According to HSE06, tetragonal NbO₅As in P4/n, No. 85 has a calculated band gap of 4.72 eV.

At the the study of adsorption in HSE06+D4 (starting from r²SCAN+rVV10's structures) level, the (210) surface of Cd4BeTe5 in I-4 shows a HSE06+D4 adsorption energy of hydrogen of 1.43 eV.

At the r²SCAN level, the dilute limit of Cu doping in tetragonal Co₅Si₂B in I4/mcm, No. 140 shows a dilute heat of solution of Cu of 0.48 eV, a solution energy of Cu at the solubility limit of 0.48 eV, a change in crystal volume on incorporating a single copper impurity of 0.6 Å^3 and a heat of solution at saturation minus that from the element of 0.00 eV.

At the r²SCANh level, monoclinic NbBi₇Lu₈O₃₂ in C2, No. 5 shows a net spin moment of 0.00 μB per atom.